Simulation summary

terbium molybdenum sulfide (TbMo6S8) [#148], (11-20) slab, outermost layer half a layer of S, subsurface half a layer of S and Mo by r²SCAN → change in distance of the outermost S atoms from the slab midplane on relaxation 0.07 Å
Ba-Pd-Bi compound BaPd2Bi2 [#11], (100) slab, outermost layer Bi, subsurface BaPdBi by r2SCAN+rVV10 → change in distance of the outermost Bi atoms from the slab midplane on relaxation 0.03 Å
barium dysprosium copper telluride (BaDyCuTe3) [#63], (001) slab, outermost layer half a layer of BaCuTe, subsurface Te by r2SCAN+rVV10 → change in distance of the outermost Cu atoms from the slab midplane on relaxation -0.56 Å, change in distance of the outermost Ba atoms from the slab midplane on relaxation -0.57 Å, change in distance of the outermost Te atoms from the slab midplane on relaxation 0.23 Å
Ruddlesden–Popper bilayer strontium ruthenate [#68], (010) slab, outermost layer O, subsurface Sr by r²SCAN → change in distance of the outermost O atoms from the slab midplane on relaxation 0.00 Å
beta-tantalum oxynitride [#14], (001) slab, outermost layer N, subsurface O by r²SCAN → change in distance of the outermost N atoms from the slab midplane on relaxation -0.07 Å
SrBiSe2F [P4/nmm], (001) surface, ending in Se over Bi by r2SCAN+rVV10 → change in distance of the outermost Se atoms from the slab midplane on relaxation -0.01 Å
ordered Ga0.5Al0.5Sb [#122], (110) slab, outermost layer GaAlSb2, subsurface GaAlSb2 by r2SCAN+rVV10 → change in distance of the outermost Sb atoms from the slab midplane on relaxation 0.27 Å, change in distance of the outermost Ga atoms from the slab midplane on relaxation -0.51 Å, change in distance of the outermost Al atoms from the slab midplane on relaxation -0.52 Å
bismuth iridium oxide (Bi6IrO12) [#148], (10-11) slab, outermost layer half a layer of BiO, subsurface half a layer of O, half a layer of O, half a layer of BiO and BiO by r²SCAN → change in distance of the outermost O atoms from the slab midplane on relaxation -0.24 Å, change in distance of the outermost Bi atoms from the slab midplane on relaxation -0.08 Å
WCo3 [Pmmn], (001) surface, ending in 2 Co over Co by r²SCAN → change in distance of the outermost Co atoms from the slab midplane on relaxation -0.02 Å
Bi6TeO12 [#148], (14-50) slab, outermost layer 2 Bi (out of Bi6TeO4), subsurface 2 O, 2 O, Bi4TeO4 (out of Bi6TeO4) and 2 O by r²SCAN → change in distance of the outermost Bi atoms from the slab midplane on relaxation -0.15 Å
GdNbO4 [C2/c], (010) surface, ending in 2 O over Gd by r²SCAN → change in distance of the outermost O atoms from the slab midplane on relaxation -0.04 Å
InSe [Pnnm], (110) surface, ending in Se over Se and In by r2SCAN+rVV10 → change in distance of the outermost Se atoms from the slab midplane on relaxation -0.59 Å